Task: estimate the RPBE ΔSCF on r2SCAN+rVV10 geometries result for a surface Ti atom (bonded to H and 5 N; 0.1 Å below the adsorbate-free surface's top heavy atom; one of 2 alike) beside intact adsorbed SiH4 on clean TiN(100) slab (adsorbate coverage of 0.86 per nm²) (remark: its lab check passed, but had no case like this).
Answer: ΔBE(Ti 2p3/2) vs. the substrate peak 0.07 eV

Q: What does RPBE ΔSCF on r2SCAN+rVV10 geometries give for a surface Ti atom (bonded to 8 Si, and to O of the adsorbate; level with the adsorbate-free surface's top heavy atom) beside intact adsorbed H2O2 on pristine (001) facet of C54-type TiSi₂ (adsorbate coverage of 0.64 per nm²) (remark: its lab check passed, but had no case like this; the thin slab distorts; the surface is metastable, as it has a lower form; at best metastable, as a reacted form is lower)?
A: The ΔBE(Ti 2p3/2) vs. the substrate peak is 0.57 eV.